Q: What does rev-vdW-DF2 give for an ordered monolayer of the carboxylic acid C19H38O2 (R-COOH → RCOO* + ½ H2, R = octadecyl) on clean Cu(111) single-crystal surface (coverage 5.21 molecules nm⁻², 2 per surface cell) (remark: this kind of calculation missed its lab check; such changes were mostly too negative)?
A: The ΔΦ is -1.03 eV.